Simulation summary

Within r²SCAN+rVV10, the band of the bend of H bonded to two Si (one mode per cell) at the reacting site after the step SiH2Cl* → SiH* + HCl(g) (at two bonded surface atoms (Ge-SiH2Cl and Ge-H)) on otherwise H-passivated (110) surface of Si (slab model with a cell area of 1.3 nm²) (remark: the product may have lower forms) is found to have a vibrational frequency in the harmonic approximation of 679 1/cm and a harmonic wavenumber after deuteration (H → D) of 489 1/cm.
Within r²SCAN+rVV10, a gain peak (mostly the symmetric C-H stretch of CH3 bonded to N) in the infrared difference spectrum (after less before, reacting groups only, field normal to the surface, 20 cm-1 line width) of the step O-H* + HfCp(NMe2)3 → O-Hf(C5H5)(NMe2)2* + HNMe2 on α-cristobalite SiO₂(101) surface with 4.9 single silanol groups per nm² (slab model with a cell area of 1.6 nm²) (remark: such values missed their lab check in r2SCAN+rVV10; the product may have lower forms) is found to have a vibrational frequency in the harmonic approximation of 2951 1/cm.
Within RPBE at r²SCAN's lattice, C on Si's site next to interstitial O in β-Si3N4 in P63/m (charge -2, C1 symmetry, local vibrational mode: the 2nd highest of 2 found about its light atoms) (remark: further local modes may be missing; may lie within the host's longitudinal optical band) is found to have a vibrational frequency in the harmonic approximation of 1121 1/cm.